When the gas-phase dissociation BF(OH)2⁺ → B(OH)2⁺ + F is calculated with ωB97M-V//ωB97X-D3(BJ) (remark: not checked against measurements), the fragmentation energy at 0 K is 1.75 eV. We ran BEEF-vdW on rescaled rev-vdW-DF2 geometries on the Si-terminated C54-TiSi$_{2}$(111) surface with one Si atom at 4.4 Å depth replaced by C (c > b > a cell setting, C does not stay on the site when relaxed) (remark: the same calculation in rev-vdW-DF2 missed its lab check on pure metals; the clean surface is partly reconstructed) and found that its C-on-Si formation energy E$_{form}$ (chemical potentials: gas-phase CH$_{4}$ − 2 H$_{2}$ for C, elemental solid for Si) is 4.00 eV. When a Xe atom (bonded to Zr of the surface) of reacted XeF2 (split into Xe (on Zr) and 2 × F (on Zr)) on bare monoclinic ZrO2(-111) (coverage 0.75 per nm²) is calculated with PBEsol ΔSCF on r²SCAN+rVV10 geometries (remark: its lab check passed, but had no case like this; other products may be lower), the Xe 3d5/2 core-electron binding energy (CEBE) from the adsorbate-free substrate's vacuum level on a scale anchored to one measured line is 675.67 eV. We ran ωB97M-V/SMD//B3LYP-D4 on the breaking of the Sn-O bond by HF(aq) in tin silicate modeled as the cluster Sn(OH)$_{3}$-OSi(OH)$_{3}$ (3 added explicit waters, c(etchant) = 1 mol/L, via initial addition of the new group to the metal) (remark: this method missed its lab check; the metal has fewer neighbors than in many solids, so may react far more easily than its film; the metal may hold too few waters; ωB97M-V's barriers on metals are below measured ones; forms with a further bridge, which can be much lower, were left out) and found that its contribution of the gas-phase electronic energy to Δ‡G at T = 25 °C is 34.6 kJ mol⁻¹, its continuum solvation contribution to the Gibbs energy of activation at 25 °C is 13.4 kJ mol⁻¹, its vibrational zero-point term in the activation Gibbs energy at T = 25 °C is -1.0 kJ mol⁻¹, its thermal enthalpy contribution to the Gibbs free energy of activation at 25 °C is -2.4 kJ mol⁻¹ and its activation entropy term −TΔS‡ at 25 °C is 3.6 kJ mol⁻¹. When the elementary step *HCl → *Cl + *H on Rh(111) is calculated with r²SCAN+rVV10//rev-vdW-DF2 (remark: not checked against measurements; the slab's lower magnetic state isn't used), the Δ$_{r}$E for separately adsorbed species is -1.73 eV. When a B-for-Si substitution (BSi) in low quartz (SiO$_{2}$) (charge +1, spin 1, about C2 symmetry, nucleus: O with 1 B at 1.41 Å and 1 Si at 1.66 Å, 2.2 Å from the atom with the most spin, mean of 2 alike) is calculated with HSE (remark: a lower, rearranged state exists; HSE06, which gave the structure, may spread the hole too far), the ¹⁷O isotropic hyperfine coupling constant is -26.4 MHz, the axial component of the ¹⁷O hyperfine tensor, (A∥ − A$_{iso}$)/2 is -26.7 MHz, the eQV_zz/h at the ¹⁷O nucleus is 6.30 MHz, the asymmetry of the EFG tensor is 0.67, the spin density integrated over the atom's Voronoi cell is 0.341 electrons and the site-projected net spin of s character (PAW sphere) is 0.009 electrons. We ran RPBE + a Boltzmann size-effect model on Pd2Be (I4/mmm) (averaged over orientations, single crystal with fully diffuse surfaces) (remark: not checked against measurements; its bulk resistivity comes from a calculation that missed its lab check) and found that its ρ$_{film}$ (5 nm, 295 K) is 12.4 μΩ·cm, its ρ$_{film}$ (10 nm, 295 K) is 8.51 μΩ·cm, its ρ$_{film}$ (20 nm, 295 K) is 6.32 μΩ·cm and its ρ$_{film}$ (50 nm, 295 K) is 4.87 μΩ·cm. When an O atom (neighbours Ga at 1.85 Å (which has 3 O), Ga at 1.91 Å (5 O), Zn at 1.95 Å (4 O); 2.86 Å from the defect) at an O vacancy (charge +1; the missing O was bonded to 3 Ga; nearest metals Ga at 1.7 Å, Ga at 1.8 Å, Ga at 2.3 Å, Ga at 3.4 Å and Ga at 3.4 Å) in amorphous Ga-Zn oxide (Ga:Zn = 5:1) is calculated with LAK on r²SCAN geometries (remark: not checked against measurements; a learned potential made the glass; this form is never the stable one in HSE06), the ¹⁷O Fermi contact term is -61.9 MHz, the ¹⁷O hyperfine tensor eigenvalue closest to zero is -48.3 MHz, the ¹⁷O hyperfine tensor eigenvalue of second-largest magnitude is -48.6 MHz and the largest-magnitude principal value of the ¹⁷O hyperfine tensor is -88.9 MHz. When dissociative electron ionisation of an isolated TeO$_{2}$(OH)$_{2}$ molecule giving neutral TeO(OH)$_{2}$, O⁺ and 2 outgoing electrons is calculated with ωB97M-V//ωB97X-D3(BJ) (remark: not checked against measurements), the thermochemical reaction threshold ΔE(0 K) is 15.80 eV. We ran r²SCAN-D4//ωB97X-D3(BJ) on the gas-phase dissociative electron attachment e⁻ + MoMeF4 → MoMeF3⁻ + F (remark: not checked against measurements) and found that its thermochemical reaction threshold ΔE(0 K) is 3.23 eV. When V_O defect in amorphous In-Ga-Zn oxide, In/Ga/Zn = 2/1/3 (Fermi energy at E$_{C}$, chemical potential set by ½O$_{2}$) is calculated with HSE (remark: a learned potential made the glass; not checked against measurements), the standard deviation across samples of the minimum formation energy plus long-range diffusion barrier, charge +2 is 0.32 eV. When the CH$_{3}$CCCCH$_{2}$* → CH$_{2}$CCCCH$_{2}$* + H* step on ruthenium/silicon-terminated CsCl-type RuSi(110) is calculated with harmonic transition-state theory on r²SCAN+rVV10//rev-vdW-DF2 (remark: the same calculation in rev-vdW-DF2 missed its lab check on barriers), the log10 of the rate constant of the forward reaction in s⁻¹ at 200 °C is 5.7, the log10 of the rate constant of the forward reaction in s⁻¹ at 300 °C is 6.9, the log10 of the rate constant of the forward reaction in s⁻¹ at 400 °C is 7.8 and the log10(k$_{rev}$/s⁻¹) at 300 °C, per site at unit coverages is 7.9.